Simulation summary

At the PET-OMat-S (machine-learned potential) level, ScRuZn5 in P4/mmm shows a G_VRH of 27.52 GPa, an isotropic Young's modulus in the Voigt–Reuss–Hill (VRH) scheme of 73.95 GPa, an elastic constant C11 of 130.4 GPa, an elastic constant C12 of 24.58 GPa, an elastic constant C13 of 76.70 GPa and an elastic constant C33 of 104.7 GPa. According to PET-OMAD-S (machine-learned potential), Cs4MgCdSn2 in Cm has a G_VRH of 4.98 GPa, an isotropic Young's modulus in the Voigt–Reuss–Hill (VRH) scheme of 13.00 GPa, a max. Γ phonon freq. (computed cell) of 300.3 cm⁻¹, an energy relative to the C2/m ordering with 100% unlike pairs of 0.823 meV per atom, a ν_H of 0.305 and a longitudinal acoustic velocity (polycrystalline average) of 2.041 km s⁻¹. At the PET-MAD-S 1.6 (machine-learned potential) level, Zr4N3 in R-3m shows a G_VRH of 100.1 GPa, an isotropic Young's modulus in the Voigt–Reuss–Hill (VRH) scheme of 249.4 GPa, an elastic constant C11 of 310.4 GPa, an elastic constant C12 of 82.37 GPa, an elastic constant C13 of 98.99 GPa and an elastic constant C33 of 293.4 GPa. At the MACE-MPA-0 (machine-learned potential) level, Co4Pt3 in I4/mmm (remark: doubtful: the cell is unstable against strain in DFT) shows a G_VRH of 105.6 GPa, an isotropic Young's modulus in the Voigt–Reuss–Hill (VRH) scheme of 276.4 GPa, an elastic constant C11 of 427.7 GPa, an elastic constant C12 of 109.5 GPa, an elastic constant C13 of 189.6 GPa and an elastic constant C33 of 330.4 GPa. At the SevenNet-l3i5 (machine-learned potential) level, strontium superoxide in C2/c shows a G_VRH of 21.29 GPa, an isotropic Young's modulus in the Voigt–Reuss–Hill (VRH) scheme of 56.32 GPa, a ν_H of 0.323, a longitudinal acoustic velocity (polycrystalline average) of 4.552 km s⁻¹, an isotropic aggregate V_S of 2.329 km s⁻¹ and a Debye temperature Θ_D from the average sound velocity of 331.8 K. According to DFT-PBEsol, CdPb4Se3Te2 in Cm has a G_VRH of 22.70 GPa, an isotropic Young's modulus in the Voigt–Reuss–Hill (VRH) scheme of 59.42 GPa, a ν_H of 0.308, a longitudinal acoustic velocity (polycrystalline average) of 3.162 km s⁻¹ and an isotropic aggregate V_S of 1.664 km s⁻¹. At the DFT-PBEsol level, HfTiMo2O10 in P-1 shows a G_VRH of 24.45 GPa, an isotropic Young's modulus in the Voigt–Reuss–Hill (VRH) scheme of 59.77 GPa, a ν_H of 0.223, a longitudinal acoustic velocity (polycrystalline average) of 3.976 km s⁻¹ and an isotropic aggregate V_S of 2.375 km s⁻¹. At the EAM (force field) level, Co5Au in Cmmm shows a G_VRH of 52.71 GPa, an isotropic Young's modulus in the Voigt–Reuss–Hill (VRH) scheme of 143.6 GPa, a ν_H of 0.362, a longitudinal acoustic velocity (polycrystalline average) of 4.658 km s⁻¹, an isotropic aggregate V_S of 2.168 km s⁻¹ and a Debye temperature Θ_D from the average sound velocity of 316.3 K. At the SevenNet-l3i5 (machine-learned potential) level, Zn9Se8 in Fm-3m shows a G_VRH of 9.30 GPa, an isotropic Young's modulus in the Voigt–Reuss–Hill (VRH) scheme of 24.63 GPa, an elastic constant C11 of 31.60 GPa, an elastic constant C12 of 19.22 GPa, an elastic constant C44 of 12.22 GPa and a ν_H of 0.324. According to PET-OMat-S (machine-learned potential), MgV2S4 in Pnnm has a G_VRH of 53.35 GPa, an isotropic Young's modulus in the Voigt–Reuss–Hill (VRH) scheme of 133.5 GPa, a ν_H of 0.251, a longitudinal acoustic velocity (polycrystalline average) of 6.656 km s⁻¹, an isotropic aggregate V_S of 3.836 km s⁻¹ and a Debye temperature Θ_D from the average sound velocity of 496.6 K. At the MACE-MPA-0 (machine-learned potential) level, Hf6MoCu in Pmmm (lattice parameters set to Ti6MoCu values) shows a G_VRH of 56.87 GPa, an isotropic Young's modulus in the Voigt–Reuss–Hill (VRH) scheme of 158.4 GPa, a ν_H of 0.393, a longitudinal acoustic velocity (polycrystalline average) of 4.506 km s⁻¹, an isotropic aggregate V_S of 1.893 km s⁻¹ and a Debye temperature Θ_D from the average sound velocity of 252.4 K. According to PET-MAD-S 1.6 (machine-learned potential), TaVSi2 in R-3m has a G_VRH of 70.94 GPa, an isotropic Young's modulus in the Voigt–Reuss–Hill (VRH) scheme of 184.1 GPa, an elastic constant C11 of 247.6 GPa, an elastic constant C12 of 84.07 GPa, an elastic constant C13 of 127.2 GPa and an elastic constant C33 of 192.6 GPa. According to SevenNet-0 (machine-learned potential), ZnSbSe2I in C2/m (remark: doubtful: it relaxed to a cell whose proportions differ from the given one's by over 8%) has a G_VRH of 5.52 GPa, an isotropic Young's modulus in the Voigt–Reuss–Hill (VRH) scheme of 14.35 GPa, a ν_H of 0.300, a longitudinal acoustic velocity (polycrystalline average) of 1.901 km s⁻¹, an isotropic aggregate V_S of 1.017 km s⁻¹ and a Debye temperature Θ_D from the average sound velocity of 109.6 K. According to MACE-MPA-0 (machine-learned potential), UAsTe in P4/nmm has a G_VRH of 36.27 GPa, an isotropic Young's modulus in the Voigt–Reuss–Hill (VRH) scheme of 92.74 GPa, an elastic constant C11 of 115.4 GPa, an elastic constant C12 of 64.63 GPa, an elastic constant C13 of 50.57 GPa and an elastic constant C33 of 81.83 GPa. At the MACE-MPA-0 (machine-learned potential) level, In6GaAs7 in R3 shows a G_VRH of 21.69 GPa, an isotropic Young's modulus in the Voigt–Reuss–Hill (VRH) scheme of 57.32 GPa, an elastic constant C11 of 89.23 GPa, an elastic constant C12 of 38.60 GPa, an elastic constant C13 of 32.20 GPa and an elastic constant C33 of 96.14 GPa. According to MACE-MPA-0 (machine-learned potential), Pd2Ni3In2 in C2/m has a G_VRH of 36.34 GPa, an isotropic Young's modulus in the Voigt–Reuss–Hill (VRH) scheme of 99.75 GPa, a ν_H of 0.372, a longitudinal acoustic velocity (polycrystalline average) of 4.250 km s⁻¹, an isotropic aggregate V_S of 1.916 km s⁻¹ and a Debye temperature Θ_D from the average sound velocity of 261.9 K. At the PET-MAD-S 1.6 (machine-learned potential) level, Nb2Au3 in I4/mmm shows a G_VRH of 57.07 GPa, an isotropic Young's modulus in the Voigt–Reuss–Hill (VRH) scheme of 152.2 GPa, an elastic constant C11 of 243.9 GPa, an elastic constant C12 of 116.0 GPa, an elastic constant C13 of 109.0 GPa and an elastic constant C33 of 220.3 GPa. According to SevenNet-0 (machine-learned potential), La2Co4GeSb3 in P-4m2 has a G_VRH of 28.91 GPa, an isotropic Young's modulus in the Voigt–Reuss–Hill (VRH) scheme of 79.89 GPa, an elastic constant C11 of 151.7 GPa, an elastic constant C12 of 79.07 GPa, an elastic constant C13 of 101.2 GPa and an elastic constant C33 of 149.0 GPa. According to MACE-MPA-0 (machine-learned potential), Au2ZnIn3 in Pn-3m has a G_VRH of 14.64 GPa, an isotropic Young's modulus in the Voigt–Reuss–Hill (VRH) scheme of 40.41 GPa, an elastic constant C11 of 71.59 GPa, an elastic constant C12 of 48.26 GPa, an elastic constant C44 of 17.05 GPa and a ν_H of 0.380. According to PET-OMat-S (machine-learned potential), Co3Zn2Ga in P-3m1 has a G_VRH of 77.51 GPa, an isotropic Young's modulus in the Voigt–Reuss–Hill (VRH) scheme of 201.1 GPa, an elastic constant C11 of 298.1 GPa, an elastic constant C12 of 112.8 GPa, an elastic constant C13 of 84.68 GPa and an elastic constant C33 of 324.6 GPa. According to Stillinger-Weber (force field), Cd2Zn2S3Te in R3m has a G_VRH of 32.99 GPa, an isotropic Young's modulus in the Voigt–Reuss–Hill (VRH) scheme of 87.57 GPa, an elastic constant C11 of 146.2 GPa, an elastic constant C12 of 66.17 GPa, an elastic constant C13 of 55.33 GPa and an elastic constant C33 of 119.7 GPa. According to DFT-PBEsol, Ca10N4SeS3 in P1 has a G_VRH of 32.91 GPa, an isotropic Young's modulus in the Voigt–Reuss–Hill (VRH) scheme of 84.16 GPa, a ν_H of 0.278, a longitudinal acoustic velocity (polycrystalline average) of 6.120 km s⁻¹ and an isotropic aggregate V_S of 3.392 km s⁻¹. According to SevenNet-0+D3(BJ) (machine-learned potential), Ca4PbBi2O2 in Pmm2 has a G_VRH of 16.95 GPa, an isotropic Young's modulus in the Voigt–Reuss–Hill (VRH) scheme of 45.82 GPa, a ν_H of 0.352, a longitudinal acoustic velocity (polycrystalline average) of 3.465 km s⁻¹, an isotropic aggregate V_S of 1.657 km s⁻¹ and a Debye temperature Θ_D from the average sound velocity of 191.2 K. According to DFT-r2SCAN, W3Mo4 in I4/mmm has a G_VRH of 137.5 GPa, an isotropic Young's modulus in the Voigt–Reuss–Hill (VRH) scheme of 356.6 GPa, an elastic constant C11 of 510.4 GPa, an elastic constant C12 of 188.7 GPa, an elastic constant C13 of 178.6 GPa and an elastic constant C33 of 517.1 GPa. At the PET-OMat-S (machine-learned potential) level, Mg3La3Pt2Pd in P-62m shows a G_VRH of 21.81 GPa, an isotropic Young's modulus in the Voigt–Reuss–Hill (VRH) scheme of 58.83 GPa, an elastic constant C11 of 85.07 GPa, an elastic constant C12 of 46.06 GPa, an elastic constant C13 of 57.66 GPa and an elastic constant C33 of 94.65 GPa. At the PET-OMat-S (machine-learned potential) level, MnCoGa in I4mm shows a G_VRH of 52.04 GPa, an isotropic Young's modulus in the Voigt–Reuss–Hill (VRH) scheme of 138.0 GPa, an elastic constant C11 of 156.7 GPa, an elastic constant C12 of 123.1 GPa, an elastic constant C13 of 111.1 GPa and an elastic constant C33 of 187.6 GPa. According to SevenNet-l3i5 (machine-learned potential), Ba4GeTeIBr in Imma (Imma order with 100% unlike pairs) has a G_VRH of 9.51 GPa, an isotropic Young's modulus in the Voigt–Reuss–Hill (VRH) scheme of 24.89 GPa, a max. Γ phonon freq. (computed cell) of 109.1 cm⁻¹, a relative energy vs. P2/m ordering of -4.404 meV per atom, a ν_H of 0.309 and a longitudinal acoustic velocity (polycrystalline average) of 2.750 km s⁻¹. At the MACE-MPA-0+D3(BJ) (machine-learned potential) level, Cd4Zn4Se7Te in P3m1 shows a G_VRH of 15.04 GPa, an isotropic Young's modulus in the Voigt–Reuss–Hill (VRH) scheme of 41.10 GPa, an elastic constant C11 of 70.91 GPa, an elastic constant C12 of 41.50 GPa, an elastic constant C13 of 35.19 GPa and an elastic constant C33 of 99.85 GPa. At the PET-OMat-S (machine-learned potential) level, Ag2CuSnTe4 in Aem2 shows a G_VRH of 10.37 GPa, an isotropic Young's modulus in the Voigt–Reuss–Hill (VRH) scheme of 28.72 GPa, a max. Γ phonon freq. (computed cell) of 168.0 cm⁻¹, a relative energy vs. I-42m ordering of -5.089 meV per atom, a ν_H of 0.385 and a longitudinal acoustic velocity (polycrystalline average) of 3.048 km s⁻¹. According to MACE-MPA-0 (machine-learned potential), ZrTaV2O6 in R3 has a G_VRH of 50.31 GPa, an isotropic Young's modulus in the Voigt–Reuss–Hill (VRH) scheme of 137.8 GPa, an elastic constant C11 of 243.3 GPa, an elastic constant C12 of 151.6 GPa, an elastic constant C13 of 147.1 GPa and an elastic constant C33 of 209.5 GPa. According to DFT-PBEsol, Ca8Rh in Fm-3m has a G_VRH of 8.84 GPa, an isotropic Young's modulus in the Voigt–Reuss–Hill (VRH) scheme of 23.06 GPa, an elastic constant C11 of 26.89 GPa, an elastic constant C12 of 15.89 GPa, an elastic constant C44 of 12.16 GPa and a ν_H of 0.303. According to DFT-r2SCAN, manganese sulfide in P63/mmc (remark: not the ground state; doubtful) has a G_VRH of 35.30 GPa, an isotropic Young's modulus in the Voigt–Reuss–Hill (VRH) scheme of 92.98 GPa, an elastic constant C11 of 137.0 GPa, an elastic constant C12 of 62.97 GPa, an elastic constant C13 of 48.07 GPa and an elastic constant C33 of 169.8 GPa.